gallium nitride (GaN), manganese replacing gallium paired with calcium replacing gallium, charge -1, spin 2, about Cs symmetry, nucleus: Ga with 4 N at 1.90 to 1.96 Å, 3.29 Å from the atom with the most spin, mean of 2 alike
functional: HSE06
remark: the isotropic part lacks core polarization
isotropic ⁶⁹Ga hyperfine coupling a: 11.0 MHz
axial ⁶⁹Ga hyperfine coupling b (A∥ = a + 2b): 0.71 MHz